First-principles data

MnSb [P63/mmc] by DFT-r2SCAN -> total magnetic moment per atom 1.7 μB/atom; vs measured: saturation moment per atom = 1.8 μB (NiAs type, slight Mn excess)
Rb2MnTe2 (rubidium manganese telluride) [#72] by rVV10 -> total magnetic moment per atom 1.0 μB/atom
ZrVSe4 (zirconium vanadium selenide) [#7], -1.2% biaxial strain in the (001) plane by DFT (LDA) -> total magnetic moment per atom 0.2 μB/atom
NbVN2 (niobium vanadium nitride) [#123] by DFT-PBE -> total magnetic moment per atom 0.2 μB/atom
MnFePd6 [Fm-3m], on the lattice of MnFeNi6 by DFT-PBEsol -> total magnetic moment per atom 1.0 μB/atom
KCrAs2S7 [#5], +1.6% biaxial strain in the (001) plane by DFT-PBEsol -> total magnetic moment per atom 0.3 μB/atom
Hf2CoNi3Si4 (hafnium cobalt nickel silicide) [#21] by LAK -> total magnetic moment per atom 0.2 μB/atom
intermetallic WCoNi2 [#216], on the lattice of FeCoNi2 by DFT-PBE -> total magnetic moment per atom 0.0 μB/atom